Simulation summary

formula & symmetry & system & functional & remark & result & expt. \\
\hline
rhombohedral ordered MgTe0.5Se0.5 & R3m & temperature: 300 & Boltzmann equation in the hybrid HSE06 & - & mean lattice thermal conductivity at 300 K by the Boltzmann equation in HSE06 12.61 W/(m K); lattice thermal conductivity in its worst direction at 300 K by the Boltzmann equation in HSE06 10.82 W/(m K); ratio of the best direction's lattice thermal conductivity to the worst's at 300 K by the Boltzmann equation in HSE06 1.25; mean width of the phonons, as a share of their frequency, at 300 K by the Boltzmann equation in HSE06 0.87 % & - \\
rutile MnF2 & - & temperature: 300 & Boltzmann equation in the hybrid HSE06 & without scattering by spins & mean lattice thermal conductivity at 300 K by the Boltzmann equation in HSE06 7.50 W/(m K); lattice thermal conductivity in its worst direction at 300 K by the Boltzmann equation in HSE06 6.49 W/(m K); ratio of the best direction's lattice thermal conductivity to the worst's at 300 K by the Boltzmann equation in HSE06 1.46 & thermal conductivity = 7.7 W/(m K) (single crystal, along a, 300 K) \\
BaTa2O6 & P-31m & temperature: 300 & Boltzmann equation in the hybrid HSE06 & - & mean lattice thermal conductivity at 300 K by the Boltzmann equation in HSE06 3.41 W/(m K); lattice thermal conductivity in its worst direction at 300 K by the Boltzmann equation in HSE06 1.82 W/(m K); ratio of the best direction's lattice thermal conductivity to the worst's at 300 K by the Boltzmann equation in HSE06 2.32; mean width of the phonons, as a share of their frequency, at 300 K by the Boltzmann equation in HSE06 2.62 %; share of the lattice thermal conductivity that is tunnelling between modes at 300 K by the Boltzmann equation in HSE06 7.24 % & - \\
MnWO4 & P2/c & temperature: 300 & Boltzmann equation in the hybrid HSE06 & without scattering by spins & mean lattice thermal conductivity at 300 K by the Boltzmann equation in HSE06 4.41 W/(m K); lattice thermal conductivity in its worst direction at 300 K by the Boltzmann equation in HSE06 2.73 W/(m K); ratio of the best direction's lattice thermal conductivity to the worst's at 300 K by the Boltzmann equation in HSE06 2.35 & - \\
gamma-Ca2SiO4 & Pnma & temperature: 300 & Boltzmann equation in the hybrid HSE06 & - & mean lattice thermal conductivity at 300 K by the Boltzmann equation in HSE06 6.87 W/(m K); lattice thermal conductivity in its worst direction at 300 K by the Boltzmann equation in HSE06 4.98 W/(m K); ratio of the best direction's lattice thermal conductivity to the worst's at 300 K by the Boltzmann equation in HSE06 1.65; mean width of the phonons, as a share of their frequency, at 300 K by the Boltzmann equation in HSE06 1.48 %; share of the lattice thermal conductivity that is tunnelling between modes at 300 K by the Boltzmann equation in HSE06 6.03 % & - \\
TlGe3SbTe5 & R3m & temperature: 300 & Boltzmann equation in the hybrid HSE06 & - & mean lattice thermal conductivity at 300 K by the Boltzmann equation in HSE06 0.74 W/(m K); lattice thermal conductivity in its worst direction at 300 K by the Boltzmann equation in HSE06 0.38 W/(m K); ratio of the best direction's lattice thermal conductivity to the worst's at 300 K by the Boltzmann equation in HSE06 2.40; mean width of the phonons, as a share of their frequency, at 300 K by the Boltzmann equation in HSE06 4.87 %; share of the lattice thermal conductivity that is tunnelling between modes at 300 K by the Boltzmann equation in HSE06 31.10 % & - \\
BeB2C2 & Pmmn & temperature: 300 & Boltzmann equation in the hybrid HSE06 & - & mean lattice thermal conductivity at 300 K by the Boltzmann equation in HSE06 138.55 W/(m K); lattice thermal conductivity in its worst direction at 300 K by the Boltzmann equation in HSE06 47.73 W/(m K); ratio of the best direction's lattice thermal conductivity to the worst's at 300 K by the Boltzmann equation in HSE06 3.88; mean width of the phonons, as a share of their frequency, at 300 K by the Boltzmann equation in HSE06 0.38 %; share of the lattice thermal conductivity that is tunnelling between modes at 300 K by the Boltzmann equation in HSE06 0.42 % & - \\
kesterite Na2ZnSnS4 & - & temperature: 300 & Boltzmann equation in the hybrid HSE06 & - & mean lattice thermal conductivity at 300 K by the Boltzmann equation in HSE06 2.20 W/(m K); lattice thermal conductivity in its worst direction at 300 K by the Boltzmann equation in HSE06 2.01 W/(m K); ratio of the best direction's lattice thermal conductivity to the worst's at 300 K by the Boltzmann equation in HSE06 1.14; mean width of the phonons, as a share of their frequency, at 300 K by the Boltzmann equation in HSE06 3.87 %; share of the lattice thermal conductivity that is tunnelling between modes at 300 K by the Boltzmann equation in HSE06 9.63 % & - \\
Mg2SbN3 & C2/m & temperature: 300, grain: 50 & Boltzmann equation in the hybrid HSE06 & - & mean lattice thermal conductivity at 300 K by the Boltzmann equation in HSE06 14.51 W/(m K); lattice thermal conductivity in its worst direction at 300 K by the Boltzmann equation in HSE06 13.16 W/(m K); ratio of the best direction's lattice thermal conductivity to the worst's at 300 K by the Boltzmann equation in HSE06 1.16; mean width of the phonons, as a share of their frequency, at 300 K by the Boltzmann equation in HSE06 1.41 %; mean lattice thermal conductivity in HSE06 at 300 K in grains of 50 nm 5.9 W/(m K) & - \\
rhombohedral AlVO3 & R-3 & temperature: 300 & Boltzmann equation in the hybrid HSE06 & without scattering by spins & mean lattice thermal conductivity at 300 K by the Boltzmann equation in HSE06 21.60 W/(m K); lattice thermal conductivity in its worst direction at 300 K by the Boltzmann equation in HSE06 20.70 W/(m K); ratio of the best direction's lattice thermal conductivity to the worst's at 300 K by the Boltzmann equation in HSE06 1.11 & - \\
cubic Ti(CO3)2 & Pa-3 & temperature: 300 & Boltzmann equation in the hybrid HSE06 & - & mean lattice thermal conductivity at 300 K by the Boltzmann equation in HSE06 1.45 W/(m K); lattice thermal conductivity in HSE06 at 300 K in the worst direction 1.45 W/(m K); ratio of the lattice thermal conductivity in HSE06 at 300 K in the best direction to that in the worst 1; mean width of the phonons, as a share of their frequency, in HSE06 at 300 K 5.7 %; share of the lattice thermal conductivity that is tunnelling between modes at 300 K by the Boltzmann equation in HSE06 44.78 % & - \\
orthorhombic Cu2GeTe2Se & Cmc2_1 & temperature: 300 & Boltzmann equation in the hybrid HSE06 & - & mean lattice thermal conductivity at 300 K by the Boltzmann equation in HSE06 4.29 W/(m K); lattice thermal conductivity in its worst direction at 300 K by the Boltzmann equation in HSE06 4.10 W/(m K); ratio of the best direction's lattice thermal conductivity to the worst's at 300 K by the Boltzmann equation in HSE06 1.11; mean width of the phonons, as a share of their frequency, at 300 K by the Boltzmann equation in HSE06 1.72 %; share of the lattice thermal conductivity that is tunnelling between modes at 300 K by the Boltzmann equation in HSE06 2.31 % & - \\
cubic ordered Ge0.125Si0.875 & P-43m & temperature: 300 & Boltzmann equation in the hybrid HSE06 & - & mean lattice thermal conductivity at 300 K by the Boltzmann equation in HSE06 70.88 W/(m K); lattice thermal conductivity in its worst direction at 300 K by the Boltzmann equation in HSE06 70.88 W/(m K); ratio of the best direction's lattice thermal conductivity to the worst's at 300 K by the Boltzmann equation in HSE06 1.00; mean width of the phonons, as a share of their frequency, at 300 K by the Boltzmann equation in HSE06 0.30 %; share of the lattice thermal conductivity that is tunnelling between modes at 300 K by the Boltzmann equation in HSE06 0.34 % & - \\
monoclinic TiGe2O6 & C2/c & temperature: 300 & Boltzmann equation in the hybrid HSE06 & - & mean lattice thermal conductivity at 300 K by the Boltzmann equation in HSE06 4.36 W/(m K); lattice thermal conductivity in its worst direction at 300 K by the Boltzmann equation in HSE06 3.39 W/(m K); ratio of the best direction's lattice thermal conductivity to the worst's at 300 K by the Boltzmann equation in HSE06 1.77; mean width of the phonons, as a share of their frequency, at 300 K by the Boltzmann equation in HSE06 2.15 %; share of the lattice thermal conductivity that is tunnelling between modes at 300 K by the Boltzmann equation in HSE06 9.98 % & - \\
monoclinic Ge2SiSb3 & C2/m & temperature: 300 & Boltzmann equation in the hybrid HSE06+D3 & relaxed again to an a axis 7% shorter than its try's & mean lattice thermal conductivity at 300 K by the Boltzmann equation in HSE06 7.55 W/(m K); lattice thermal conductivity in its worst direction at 300 K by the Boltzmann equation in HSE06 3.52 W/(m K); ratio of the best direction's lattice thermal conductivity to the worst's at 300 K by the Boltzmann equation in HSE06 3.55; mean width of the phonons, as a share of their frequency, at 300 K by the Boltzmann equation in HSE06 0.60 %; share of the lattice thermal conductivity that is tunnelling between modes at 300 K by the Boltzmann equation in HSE06 1.00 % & - \\
tetragonal Ga4GeSb2Te & I-42m & temperature: 300, grain: 2 & Boltzmann equation in the hybrid HSE06 & - & mean lattice thermal conductivity at 300 K by the Boltzmann equation in HSE06 13.02 W/(m K); lattice thermal conductivity in its worst direction at 300 K by the Boltzmann equation in HSE06 12.04 W/(m K); ratio of the best direction's lattice thermal conductivity to the worst's at 300 K by the Boltzmann equation in HSE06 1.12; mean width of the phonons, as a share of their frequency, at 300 K by the Boltzmann equation in HSE06 0.73 %; share of the lattice thermal conductivity that is tunnelling between modes at 300 K by the Boltzmann equation in HSE06 0.70 %; mean lattice thermal conductivity in grains of 2 nm at 300 K by the Boltzmann equation in HSE06 0.671 W/(m K) & - \\